Au$_{7}$Sn (No. 225)
functional: HSE12s
average volume per atom: 18.2 Å^3/atom

AuLiTlY (No. 216)
functional: DFT-PBEsol
remark: without LO-TO splitting
top zone-centre optical mode: 307 cm^-1

MgS$_{4}$V$_{2}$ (No. 12), on the lattice of MgV2Se4
functional: DFT-r2SCAN
mean NN distance: 2.453 Å
average distance from the S site to its first coordination shell: 2.542 Å

Si$_{4}$W$_{3}$ (No. 139), +2.25% shear strain between [110] and [001]
functional: DFT-PBEsol
remark: without LO-TO splitting
top zone-centre optical mode: 440 cm^-1

MgCdHg2Te4 (P-42m)
functional: DFT-r2SCAN
min. optical phonon freq. at Γ (imag. as negative): 14.61 cm^-1
average lattice thermal conductivity at 300 K: 1.050 W m⁻¹ K⁻¹
κ$_{ph}$(300 K) perpendicular to the c axis: 1.139 W m⁻¹ K⁻¹
Tr(κ$_{L}$)/3 at 300 K with zero isotopic mass variance: 1.053 W m⁻¹ K⁻¹

AsCdSbSn (No. 9)
functional: DFT-r2SCAN
average volume per atom: 31.5 Å^3/atom

AgBiF$_{4}$ (No. 141), +1.6% biaxial strain in the (001) plane
functional: DFT-HSE06
calculated bandgap energy: 5.02 eV

CdMg$_{2}$O$_{4}$Zn (No. 115)
functional: MACE-MPA-0 (machine-learned potential)
elastic stiffness constant C$_{44}$: 51.15 GPa
Poisson's ratio (Voigt–Reuss–Hill average): 0.348
isotropic aggregate V$_{P}$: 5.787 km/s
transverse sound velocity v$_{t}$ of the polycrystalline aggregate: 2.795 km/s
Debye temperature from elastic constants: 394.8 K

Cr3Si-type Nb$_{3}$Os
functional: DFT (LDA)
calculated bandgap energy: 0.00 eV
measured: band gap 0 eV (A15, a metal, no gap)

HfO$_{8}$PbZr$_{2}$ (No. 121)
functional: SevenNet-l3i5 (machine-learned potential)
remark: doubtful: the cell and its end members may not have kept one structure
mixing enthalpy with respect to I$\bar{4}$2m Zr$_{3}$PbO$_{8}$ and I$\bar{4}$2m Hf$_{3}$PbO$_{8}$: -0.928 meV/atom

As$_{3}$Ga$_{4}$InP$_{2}$ (No. 160), at 1 GPa
functional: PET-OMAD-S (machine-learned potential)
min. optical phonon freq. at Γ (imag. as negative): 37.55 cm^-1

CsMg$_{2}$NaP$_{2}$ (No. 99)
functional: DFT-r2SCAN
electron band mass: 0.24 m_0

hexagonal Si$_{2}$W, +1% biaxial strain in the (10-10) plane
functional: DFT-r2SCAN
min. optical phonon freq. at Γ (imag. as negative): 155.5 cm^-1

InN (No. 216), -4.5% biaxial strain in the (110) plane, other dimensions held
functional: GFN1-xTB (tight binding)
min. optical phonon freq. at Γ (imag. as negative): 470.7 cm^-1

Y3ScS6 (Cm)
functional: r2SCAN+D3(BJ)
average volume per atom: 24.2 Å^3/atom

Al$_{4}$As$_{8}$Ga$_{3}$In (No. 160)
functional: DFT-PBEsol
min. optical phonon freq. at Γ (imag. as negative): 29.33 cm^-1

BaMg$_{5}$P$_{4}$ (No. 164), +1.5% uniaxial strain along [1-100]
functional: MACE-MPA-0 (machine-learned potential)
average volume per atom: 22.4 Å^3/atom

AgAlSSe (No. 24)
functional: DD-r2SCANH
calculated bandgap energy: 3.19 eV

Ca2Mg2SiGe (Pmc21)
functional: MACE-MPA-0 (machine-learned potential)
remark: without LO-TO splitting
top zone-centre optical mode: 263 cm^-1

RuY$_{2}$Zn (No. 123)
functional: OFR2
calculated bandgap energy: 0.00 eV

AlAs$_{2}$Ga$_{2}$InP$_{2}$ (No. 3)
functional: PBEsol+D3(BJ)
average volume per atom: 22.0 Å^3/atom

Hg$_{4}$MgSeTe$_{4}$ (No. 160)
functional: DFT-r2SCAN
min. optical phonon freq. at Γ (imag. as negative): 15.34 cm^-1

BaF$_{6}$Ti (No. 225)
functional: DFT-r2SCAN
average volume per atom: 22.3 Å^3/atom

BeTe$_{2}$Zn (No. 156)
functional: WC
electron band mass: 0.35 m_0